Computed values

LiYbPb [P-6m2], (11-20) surface, 7.3 Å film | HSE06 (remark: doubtful: it includes the strain energy of another functional's geometry) | surface energy σ: 0.78 J/m²
TbCuSb2 [P4/nmm], (100) surface, 4.3 Å film | PBEsol | surface energy σ: 0.85 J/m²
tetragonal Al$_4$CuIr$_3$(110) surface [P4/mmm, #123], thickness t = 10.5 Å | PBEsol | surface energy σ: 1.93 J/m²
rhombohedral chromium gallium carbide(11$\bar{2}$0) surface [R3m, #160], thickness t = 5.6 Å | PBEsol | surface energy σ: 2.69 J/m²
tetragonal chromium(II) bromide(001) surface [P4$_2$/mnm, #136], thickness t = 5.6 Å | HSE06 (remark: doubtful: it includes the strain energy of another functional's geometry) | surface energy σ: 0.51 J/m²
Rb5Cl4I [C2/m], (100) surface, 13.6 Å film | PET-OMat-S (machine-learned potential) | surface energy σ: 0.20 J/m²
tetragonal Ag$_7$Cu$_3$(110) surface [P4/mmm, #123], thickness t = 4.0 Å | r2SCAN | surface energy σ: 1.14 J/m²
trigonal AsIn$_4$PSb$_2$(11$\bar{2}$0) surface [P3m1, #156], thickness t = 4.4 Å | HSE06 (remark: doubtful: it includes the strain energy of another functional's geometry) | surface energy σ: 0.33 J/m²
rock-salt neptunium monotelluride(110) surface, thickness t = 8.6 Å | PET-OMat-S (machine-learned potential) | surface energy σ: 0.73 J/m²
orthorhombic AgCu$_6$(100) surface [Immm, #71], thickness t = 3.9 Å | EAM (force field) | surface energy σ: 1.39 J/m²
ScRh4 [I4/m], (110) surface, 8.6 Å film | r2SCAN | surface energy σ: 2.69 J/m²
tetragonal AsLaRu$_2$Si(100) surface [I4mm, #107], thickness t = 6.3 Å | PBEsol | surface energy σ: 2.01 J/m²